Sc6In2N (space group Fm-3m) was studied in HSEsol, where its electronic density of states near the Fermi level (within about 0.4 eV) equals 0.716 states/eV per atom.
Within r2SCAN+D3(BJ), Nb2PdS6 (space group C2/m) is found to have an electronic density of states near the Fermi level (within about 0.4 eV) of 0.138 states/eV per atom, a G_Hill of 28.09 GPa, a modulus of elasticity (Hill average) of 70.55 GPa and a Voigt-Reuss-Hill Poisson ratio ν_VRH of 0.256.
Within optPBE-vdW, a carbon atom occupying a silicon lattice site (C_Si) in Ti5Si3 (pentatitanium trisilicide) (space group P6_3/mcm) (x_C = 5.56%) is found to have an electronic density of states near the Fermi level (within about 0.4 eV) of 0.752 states/eV per atom.
Within DFT-r2SCAN, a neutral rhodium monovacancy (V_Rh) (5-fold site) in Rh4NiSi2 (space group R-3m) (calculated in a cell of 28 atoms) is found to have an electronic density of states near the Fermi level (within about 0.4 eV) of 0.718 states/eV per atom.